Within r2SCAN+rVV10, Re on Mo's site beside a vacancy of S in free-standing monolayer 2H-MoS2 (remark: not checked against measurements) is found to have an E_b (neutral pair from neutral constituents, energy released on pairing) of 0.86 eV.